Calculated properties

Al5Fe3 (No. 123)
functional: DFT (r2SCAN)
enthalpy of formation: -0.23 eV atom⁻¹

NiRuMoW (No. 25)
functional: rSCAN
average DOS within approximately ±0.2 eV of the Fermi level: 0.928 states/eV per atom
mean Fermi velocity ⟨vF⟩: 3.557 10⁵ m/s

Al5Ti4Cu (No. 123)
functional: r2SCAN+SOC
average DOS within approximately ±0.2 eV of the Fermi level: 0.653 states/eV per atom

Ge3Si2 (No. 74)
functional: DFT (r2SCAN)
unit cell dimension a: 3.941 Å
unit-cell edge length b: 3.943 Å
c lattice constant: 27.83 Å
ρ_calc: 4.210 g/cm³
mean nearest-neighbour distance: 2.397 Å

InHf2Ge (No. 123)
functional: DFT (r2SCAN)
optical reflectance for 589 nm light: 63.39 %
refractive index n (λ = 589 nm): 3.305
extinction coefficient at 589 nm: 4.192
refractive index n (λ = 193 nm): 1.540
extinction coefficient at 193 nm: 2.462

Sr3Ca3Si10 (C2)
functional: DFT (r2SCAN)
enthalpy of formation: -0.40 eV atom⁻¹

ZrPbS3 (No. 221)
functional: DFT-PBEsol
lowest ω_opt(Γ) (< 0 if imaginary): -123.8 cm-1
onset energy of strong light absorption (abs. coeff. 10/μm): 1.297 eV
optical reflectance for 589 nm light: 50.66 %
refractive index n (λ = 589 nm): 4.053
extinction coefficient at 589 nm: 2.707
refractive index n (λ = 193 nm): 1.372

Cu5Pt (No. 10)
functional: EAM (force field)
volume: 11.8 A^3/atom

Sc2In3N5 (No. 12), uniaxially strained by +3% along [001]
functional: PET-OMAD-S (machine-learned potential)
energy relative to the unstrained structure: 9.983 meV atom⁻¹
σ (uniaxial, tension positive): 8.918 GPa

K5AgO2Se (P4/mmm), on the lattice of K5AgO2Po
functional: AM05
remark: doubtful
hole effective mass (harmonic mean over directions): 2.298 m0

CdZnRh4Mg6Si4 (No. 8)
functional: SevenNet-l3i5 (machine-learned potential)
Hill-averaged shear modulus GH: 26.52 GPa
aggregate Young's modulus Y (VRH): 72.28 GPa
Poisson's ratio (Voigt–Reuss–Hill average): 0.363
polycrystalline longitudinal sound velocity: 4.837 km s⁻¹
transverse sound velocity vt of the polycrystalline aggregate: 2.244 km s⁻¹
elastic Debye temperature θD: 294.3 K

Tm2PdPtP2 (P-4m2)
functional: DFT-PBEsol
remark: doubtful: the average over energy may be far from the value at the Fermi level itself, and can even change the other way
average DOS within approximately ±0.2 eV of the Fermi level: 3.180 states/eV per atom

HfLi2K2Se4 (No. 12)
functional: DFT-PBEsol
remark: doubtful
hole effective mass (harmonic mean over directions): 0.501 m0

InPt6Co (No. 123), biaxially strained by -0.5% in the (001) plane
functional: DFT-PBEsol
remark: not the ground state
unit cell dimension a: 3.889 Å
c lattice constant: 7.921 Å
ρ_calc: 18.64 g/cm³
mean nearest-neighbour distance: 2.712 Å
shortest center-to-vertex distance in the Pt coordination polyhedron: 2.700 Å
maximum first-shell Pt–neighbour separation r_max: 2.853 Å

NbAl3CN3 (P3m1)
functional: PET-OMat-S (machine-learned potential)
volume: 9.6 A^3/atom

CuSr2P2O8 (No. 12)
functional: DFT-PBEsol
volume: 14.1 A^3/atom